Calculations on the reaction Rh(Me-amd)(CO)2* → Rh(CH3NC(CH3)NCH2)(CO)2* + H* on Rh(111) precovered with 1.9 Me-amd per nm² (1.57 nm² cell, Me-amd: N,N'-dimethylacetamidinate) with rev-vdW-DF2 (remark: this method missed its lab check on clean surfaces' barriers) yield an activation barrier from the adsorbed reactant of 0.81 eV and an energy of the transition state relative to the gas-phase reactant of -2.55 eV.
Calculations on the dissociative step Si<sub>2</sub>H<sub>6</sub>* → 2 SiH<sub>3</sub>* on the Si-terminated Mo<sub>3</sub>Si(110) slab precovered to 8.9 Si nm⁻² (1.35 nm² surface supercell) with optB88-vdW//rev-vdW-DF2 (remark: the same calculation in rev-vdW-DF2 missed its lab check on clean surfaces' barriers) yield an activation barrier from the adsorbed reactant of 0.90 eV, a reverse activation barrier from the separately adsorbed products of 1.96 eV and an energy of the transition state relative to the gas-phase reactant of 0.34 eV.
Calculations on the decomposition of adsorbed AlH(CH<sub>3</sub>)<sub>2</sub> to adsorbed AlH(CH<sub>3</sub>) and CH<sub>3</sub> over Al/Sc-terminated Al<sub>3</sub>Sc(111) with 10.3 preadsorbed scandium atoms per square nanometer (1.16 nm² surface supercell) with optB88-vdW//rev-vdW-DF2 (remark: the same calculation in rev-vdW-DF2 missed its lab check on clean surfaces' barriers; the program warned about an electronic state; it may split as it lands; further bonds break past the saddle) yield an activation barrier from the adsorbed reactant of 0.20 eV.
Calculations on the Hf–F bond cleavage HfF* → Hf* + F* on the Hf/N-terminated (100) face of HfN with r²SCAN+rVV10//rev-vdW-DF2 (remark: the same calculation in rev-vdW-DF2 missed its lab check) yield an activation barrier from the adsorbed reactant of 1.26 eV.
Calculations on the reaction SiH3N(CH3)2* → SiH2N(CH3)2* + H* on Si-terminated PtSi(011) (axes b < a < c) precovered with 3.8 PF3 per nm² (1.58 nm² surface supercell) with optB88-vdW//rev-vdW-DF2 (remark: the same calculation in rev-vdW-DF2 missed its lab check on clean surfaces' barriers; the layer rearranges into a lower form than its reference; counts from the reactant's rearranged layer) yield an activation barrier from the adsorbed reactant of 0.96 eV.
With rev-vdW-DF2, we obtain for the elementary step SiClCH3* + * → SiCH3* + Cl* on Mo5Si3(110) with Si termination (remark: this method missed its lab check) an activation barrier from the adsorbed reactant of 0.72 eV.
With RPBE//rev-vdW-DF2, we obtain for the reaction Cu(hfac)2* → Cu(CF3C(O)CC(CF3)O)(hfac)* + H* on Al/Cu-terminated η2-CuAl(001) (axes b < c < a) (hfac: hexafluoroacetylacetonate) (remark: it probably has a faster way to split; only an estimate, as no saddle converged; further bonds break past the saddle) an activation barrier from the adsorbed reactant of 1.41 eV and an energy of the transition state relative to the gas-phase reactant of -1.22 eV.
Calculations on the dissociation of adsorbed HCl into adsorbed Cl and H on the Si-terminated NbSi<sub>2</sub>(10-12) surface precovered with 3.9 SiCl per nm² (1.53 nm² surface supercell) with RPBE//rev-vdW-DF2 yield an activation barrier from the adsorbed reactant of 0.45 eV, a reverse activation barrier from the separately adsorbed products of 1.03 eV and an energy of the transition state relative to the gas-phase reactant of 0.51 eV.
Calculations on the decomposition of SiH<sub>3</sub>CH<sub>3</sub>* to CH<sub>3</sub>* + SiH<sub>3</sub>* on Cl-covered Ni/Si-terminated NiSi(111) at 6.9 Cl/nm² (1.16 nm² surface supercell) with optB88-vdW//rev-vdW-DF2 (remark: the same calculation in rev-vdW-DF2 missed its lab check on clean surfaces' barriers; the barrier may be too high, as the path starts above the reactants' lowest state; the saddle has no imaginary mode on a rigid slab; the layer rearranges into a higher form than its reference, and a lower one may exist) yield an activation barrier from the adsorbed reactant of 2.13 eV and an energy of the transition state relative to the gas-phase reactant of 1.68 eV.
With r²SCAN+rVV10//rev-vdW-DF2, we obtain for the reaction Ru(C2H5)Cp(CO)2* → RuCp(CO)2* + C2H5* on Ru(10-15) precovered with 11.8 H per nm² (1.69 nm² surface supercell) (remark: the same calculation in rev-vdW-DF2 missed its lab check on clean surfaces' barriers) an activation barrier from the adsorbed reactant of 0.49 eV and an energy of the transition state relative to the gas-phase reactant of -2.10 eV.
With rev-vdW-DF2, we obtain for the dissociation step *CH<sub>2</sub>CH → *CH<sub>2</sub> + *CH on the (100) facet of Ir (remark: this method missed its lab check) an activation barrier from the adsorbed reactant of 0.84 eV.
With optB88-vdW//rev-vdW-DF2, we obtain for the reaction SiH3I* → SiH2I* + H* on Si-terminated HfSi(210) (axes b < c < a) (remark: the same calculation in rev-vdW-DF2 missed its lab check; the barrier may be far too high, as the path may not begin at the reactant's lowest pose; it probably has a faster way to split) an activation barrier from the adsorbed reactant of 0.44 eV and an energy of the transition state relative to the gas-phase reactant of -1.43 eV.
Calculations on the reaction Ru(acac)2(CO)2* → Ru(acac)2(CO)* + CO* on Al-terminated RuAl(100) precovered with 1.9 acac per nm² (1.61 nm² cell, acac: acetylacetonate) with RPBE//rev-vdW-DF2 (remark: an adsorbed state may be short-lived) yield an activation barrier from the adsorbed reactant of 1.36 eV.
With rev-vdW-DF2, we obtain for the reaction Ir(C<sub>2</sub>H<sub>4</sub>)* → Ir* + C<sub>2</sub>H<sub>4</sub>* on Al/Ir-terminated IrAl(110) precovered with 5.9 AlCl per nm² (1.02 nm² surface supercell) (remark: this method missed its lab check on clean surfaces' barriers; the layer rearranges into a higher form than its reference, and a lower one may exist; only an estimate, as no saddle converged) an activation barrier from the adsorbed reactant of 2.06 eV.
Calculations on ring opening of adsorbed cyclo[CH(O)CHCHCHCH] to CHCHCHCHCHO* on Pt(111) with RPBE//rev-vdW-DF2 yield an activation barrier from the adsorbed reactant of 0.86 eV.
Calculations on the reaction CCHCHCC* → CHCC* + CHC* on Cu(111) with r²SCAN+rVV10//rev-vdW-DF2 (remark: the same calculation in rev-vdW-DF2 missed its lab check) yield an activation barrier from the adsorbed reactant of 1.88 eV.